amorphous Ga-Zn-O with Ga:Zn = 5:1, O atom (bonded to 3 Ga at 1.87 to 2.02 Å), pristine, quenched model 8 by r²SCAN (remark: such values missed their lab check; a learned potential made the glass) => quadrupole coupling C_Q of ¹⁷O 6.40 MHz, field-gradient asymmetry η 0.21
amorphous In-Ga-O with In:Ga = 2:1, O atom (bonded to 3 In and 1 Ga at 1.83 to 2.36 Å), pristine, quenched model 7 by r²SCAN (remark: such values missed their lab check; a learned potential made the glass) => quadrupole coupling C_Q of ¹⁷O 4.20 MHz, field-gradient asymmetry η 0.86
amorphous In-Ga-O with In:Ga = 1:5, O atom (bonded to 3 Ga; 3.12 Å from the defect) at an O vacancy (charge 0; the missing O was bonded to 3 Ga; nearest metals Ga at 1.5 Å, Ga at 1.6 Å, Ga at 2.1 Å, Ga at 3.3 Å and Ga at 3.4 Å) by LAK on r2SCAN geometries (remark: such values missed their lab check; a learned potential made the glass) => quadrupole coupling C_Q of ¹⁷O 5.31 MHz
non-crystalline In–Ga–Zn oxide with [In]:[Ga]:[Zn] = 4:1:1, O atom (bonded to 2 In and 1 Zn; 2.66 Å from the defect) at an O vacancy (charge 0; the missing O was bonded to 4 In; nearest metals In at 1.8 Å, In at 2.1 Å, In at 2.2 Å, In at 2.8 Å and In at 3.5 Å) by HSE06 on r2SCAN geometries (remark: such values missed their lab check; a learned potential made the glass; includes a lasting rearrangement of the glass) => quadrupole coupling C_Q of ¹⁷O -2.86 MHz
non-crystalline In–Ga–Zn oxide with [In]:[Ga]:[Zn] = 10:1:1, O atom (bonded to 3 In and 1 Ga; 2.79 Å from the defect) at an O vacancy (charge +2; the missing O was bonded to 4 In; nearest metals In at 2.0 Å, In at 2.2 Å, In at 2.3 Å, In at 2.3 Å and Ga at 3.4 Å) by LAK on r2SCAN geometries (remark: such values missed their lab check; a learned potential made the glass) => quadrupole coupling C_Q of ¹⁷O -0.82 MHz
non-crystalline In–Ga–Zn oxide with [In]:[Ga]:[Zn] = 1:4:1, O atom (bonded to 3 Ga at 1.88 to 2.00 Å), pristine, quenched model 4 by HSE06 on r2SCAN geometries (remark: such values missed their lab check; a learned potential made the glass; the sign means little, as η is near 1) => quadrupole coupling C_Q of ¹⁷O 3.37 MHz
amorphous Ga2O3, O atom (bonded to 2 Ga; to 3 Ga without the defect; 1.47 Å from the defect) at interstitial H (charge -1; as a hydroxyl; nearest metals Ga at 2.4 Å, Ga at 2.5 Å, Ga at 2.6 Å, Ga at 2.6 Å and Ga at 2.9 Å) by r²SCAN (remark: such values missed their lab check; a learned potential made the glass; metals trap two of the electrons; includes a lasting rearrangement of the glass) => quadrupole coupling C_Q of ¹⁷O -5.93 MHz, field-gradient asymmetry η 0.62
non-crystalline In–Ga–Zn oxide with [In]:[Ga]:[Zn] = 1:2:1, O atom (bonded to 1 In, 2 Ga and 1 Zn at 1.88 to 2.22 Å), pristine, quenched model 8 by r²SCAN (remark: such values missed their lab check; a learned potential made the glass) => quadrupole coupling C_Q of ¹⁷O 2.26 MHz, field-gradient asymmetry η 0.23
non-crystalline In–Ga–Zn oxide with [In]:[Ga]:[Zn] = 2:3:1, O atom (bonded to 2 In and 1 Ga; 3.11 Å from the defect) at interstitial H (charge -1; as H on metal; nearest metals Zn at 1.7 Å, Zn at 2.0 Å, In at 2.4 Å, In at 2.8 Å and Ga at 3.6 Å) by r²SCAN (remark: such values missed their lab check; a learned potential made the glass; usually not the lowest form at this charge; includes a lasting rearrangement of the glass) => quadrupole coupling C_Q of ¹⁷O 5.72 MHz, field-gradient asymmetry η 0.36
non-crystalline In–Ga–Zn oxide with [In]:[Ga]:[Zn] = 1:3:6, O atom (bonded to 1 Ga and 3 Zn; 3.25 Å from the defect) at interstitial H (charge -1; as a hydroxyl; nearest metals Ga at 2.5 Å, Zn at 2.7 Å, Ga at 2.8 Å, Zn at 2.9 Å and In at 2.9 Å) by HSE06 on r2SCAN geometries (remark: such values missed their lab check; a learned potential made the glass; metals trap two of the electrons, and in HSE06 such forms are almost never as stable as charge +1; includes a lasting rearrangement of the glass) => quadrupole coupling C_Q of ¹⁷O -2.96 MHz
non-crystalline In–Ga–Zn oxide with [In]:[Ga]:[Zn] = 4:2:3, O atom (bonded to 1 In and 2 Ga; 2.84 Å from the defect) at an O vacancy holding one H (charge -1; as H on metal; the missing O was bonded to 1 In, 1 Ga and 2 Zn; nearest metals Ga at 1.7 Å, Zn at 1.9 Å, Zn at 1.9 Å, In at 2.6 Å and Ga at 3.2 Å) by LAK on r2SCAN geometries (remark: such values missed their lab check; a learned potential made the glass; metals trap two of the electrons, and in HSE06 such forms are almost never as stable as charge +1) => quadrupole coupling C_Q of ¹⁷O 4.92 MHz
non-crystalline In–Ga–Zn oxide with [In]:[Ga]:[Zn] = 3:2:1, O atom (bonded to 2 In and 2 Zn; to 3 In and 2 Zn without the defect; 3.49 Å from the defect) at an O vacancy holding two H (charge +2; as one H on metal and a hydroxyl; the missing O was bonded to 2 In and 1 Ga; nearest metals In at 2.0 Å, In at 2.1 Å, Ga at 2.8 Å, Ga at 3.0 Å and Ga at 3.4 Å) by HSE06 on r2SCAN geometries (remark: such values missed their lab check; a learned potential made the glass) => quadrupole coupling C_Q of ¹⁷O -3.95 MHz